Simulation summary

Crystal; Symmetry; System; Method; Result; observed
BaAg2TiF8; P2/m; at a pressure of 2 GPa; r2SCAN; "lattice constant a 4.453 Å; lattice constant b 7.591 Å; lattice constant c 5.365 Å; density 5.128 g/cm³; mean distance to the nearest neighbour 2.092 Å; shortest distance from Ba to its first shell of neighbours 2.609 Å"; -
NiAs-type baria; -; -; r2SCAN; "lattice constant a 3.786 Å; lattice constant c 6.615 Å; density 6.203 g/cm³; mean distance to the nearest neighbour 2.741 Å; mean distance from Ba to its 6 nearest neighbours 2.741 Å"; BaO (halite, Fm-3m): density = 6.09 g/cm³ (calculated from molar volume)
Mg2SSe; R-3m; -; r2SCAN; "lattice constant a 3.768 Å; lattice constant c 18.47 Å; density 3.502 g/cm³; mean distance to the nearest neighbour 2.648 Å; shortest distance from Mg to its first shell of neighbours 2.631 Å; longest distance from Mg to its first shell of neighbours 2.699 Å"; -
CaTiF6 (calcium fluorotitanate); Fm-3m; -; r2SCAN; "lattice constant a 8.241 Å; density 2.396 g/cm³; mean distance to the nearest neighbour 1.918 Å; shortest distance from F to its first shell of neighbours 1.870 Å; longest distance from F to its first shell of neighbours 1.870 Å"; -